Computed values

r2SCAN+rVV10 run on amorphous Sb40As26Se34 (remark: a learned potential made the glass) finished: isochoric specific heat capacity from harmonic phonons at 500 K = 0.259 J g⁻¹ K⁻¹, isochoric specific heat capacity from harmonic phonons at 600 K = 0.260 J g⁻¹ K⁻¹